* low-cristobalite SiO2 (101) facet terminated by single silanols at 4.9/nm², C atom (in C4H10Al; bonded to 3 H and C; 1.5 Å above the adsorbate-free surface's top heavy atom) of the adsorbed product of the step O-H* + AlEt3 → O-AlEt2* + C2H6, at a coverage of 0.61/nm²: r2SCAN ΔSCF on r2SCAN+rVV10 geometries (remark: not checked against measurements; the product may have lower forms) C 1s core-level shift with respect to C bound to 3 H and one C in gas-phase triethylaluminum -0.89 eV, initial-state part of the C 1s shift (relative to C bonded to 3 H and C in gaseous AlEt3) -0.22 eV, final-state (screening) part of the C 1s shift (relative to C bonded to 3 H and C in gaseous AlEt3) -0.67 eV
* amorphous Al2O3 with 7.2 OH per nm², C atom (bonded to H and 2 C; C-C 1.38 to 1.43 Å; one of 4 alike) of intact adsorbed MgCp2, coverage 0.90 per nm²: PBEsol ΔSCF on r2SCAN+rVV10 geometries (remark: not checked against measurements; one small patch, and a learned potential made the glass; the surface is metastable, as it has a lower form; partly dissociated, with a bond stretched by over 18%; a bond of the surface opens) C 1s binding energy shift relative to C bonded to H, 2 C and Mg in gas-phase MgCp2 -1.66 eV
* H/Si0.5Ge0.5(100)-(2×1) with two H per dimer, one on each atom, C atom (in C3H7O2; bonded to 2 H and 2 C) of reacted EtCOOH (turned into C3H7O2 (with H from the slab, on Si)), at a coverage of 0.82/nm²: PBEsol ΔSCF on r2SCAN+rVV10 geometries (remark: not checked against measurements; one random arrangement of the alloy; other products may be lower) core-level C 1s binding-energy shift (relative to C bonded to 2 H and 2 C in gaseous EtCOOH) -1.56 eV
* surface-hydroxylated m-HfO2(001) (7.6 OH_br/nm²), C atom (in C5H7O2; bonded to H and 2 C) of reacted acetylacetone (enol) (split into C5H7O2 (on Hf) and H (on O)), at a coverage of 0.95/nm²: HSE06 ΔSCF on r2SCAN+rVV10 geometries (remark: not checked against measurements; other products may be lower) C 1s CLS vs. gaseous acetylacetone (C site bonded to H and 2 C) -1.07 eV
* Si(100)-(2×1), with one OH and one H on each dimer, and every OH on the same side of the row, C atom (in C5H2F6O2; bonded to 2 C and O) of reacted hexafluoroacetylacetone (enol) (inserted into a surface Si-Si bond), coverage 0.85 per nm²: HSE06 ΔSCF on r2SCAN+rVV10 geometries (remark: not checked against measurements; other products may be lower; less sure, as electrons probably drifted into a level that the hole pulls down) C 1s BE shift from the C site in an isolated Hhfac molecule coordinated to O and 2 C (adjacent non-hydrogen atoms at 1.23, 1.43 and 1.54 Å) -3.31 eV
* Mo(110)-(2×1)-O (θ = 1/2, 3-fold hollow sites), C atom (in C3H9Si; bonded to 3 H and Si; one of 3 alike) of the adsorbed product of the step SiMe3(NMe2) → SiMe3* + NMe2*, at a coverage of 0.89/nm²: PBEsol ΔSCF on r2SCAN+rVV10 geometries (remark: not checked against measurements; the product may have lower forms; the hole is probably overscreened in this small cell) C 1s binding energy plus the adsorbate-free surface's work function, minus the 1s binding energy of C bonded to 3 H and one Si in gas-phase Me3SiNMe2 -0.25 eV
* bare (0001)-oriented ruthenium surface, C atom (in CH3Ga; bonded to 3 H and Ga) of reacted GaMe3 (split into CH3Ga (on Ru) and 2 × CH3 (on Ru)), at a coverage of 0.99/nm²: r2SCAN ΔSCF on r2SCAN+rVV10 geometries (remark: not checked against measurements; other products may be lower) ΔE_B(C 1s) relative to gas-phase TMGa (C bound to 3 H and Ga), with Φ of the adsorbate-free surface added to the adsorbate's E_B -0.84 eV, initial-state part of the C 1s shift (relative to C bonded to 3 H and Ga in gaseous GaMe3, after adding the adsorbate-free surface's work function) 1.30 eV, final-state (screening) part of the C 1s shift (relative to C bonded to 3 H and Ga in gaseous GaMe3, after adding the adsorbate-free surface's work function) -2.14 eV
* clean monoclinic ZrO2(-111) surface, C atom (in C3H10NSi; bonded to 3 H and Si; one of 3 alike) of reacted SiMe3(NHSiMe3) (split into C3H9Si (on O) and C3H10NSi (on Zr)), at a coverage of 0.75/nm²: HSE06 ΔSCF on r2SCAN+rVV10 geometries (remark: not checked against measurements; other products may be lower) core-level C 1s binding-energy shift (relative to C bonded to 3 H and Si in gaseous SiMe3(NHSiMe3)) -0.37 eV